Simulation summary

Formula	Symmetry	Case	Theory	Remark	Result
AlPt₉Ta₂	P4/mmm	V_Ta (q = 0), 24-atom cell	r2SCAN meta-GGA	-	N(E) within ~0.4 eV of E_F 0.439 states/eV per atom
La6AlBi	P4/mmm	Sn substituting for Al, 1 in 4	r2SCAN+SOC	-	N(E) within ~0.4 eV of E_F 1.176 states/eV per atom
barium iron tantalate (Ba₂FeTaO₆)	P4/mmm	-	r2SCAN meta-GGA	not the ground state	N(E) within ~0.4 eV of E_F 0.136 states/eV per atom; spin polarization P close to the Fermi level -64.39 %; maximum spin magnetic moment on a single atom 3.919 μB
Hf₂Ge	I4/mcm	Cr_Hf, 1 in 16	r2SCAN+rVV10	-	N(E) within ~0.4 eV of E_F 0.432 states/eV per atom; spin polarization P close to the Fermi level 13.32 %; total spin magnetic moment of the cell 1.44 μB; maximum spin magnetic moment on a single atom 3.190 μB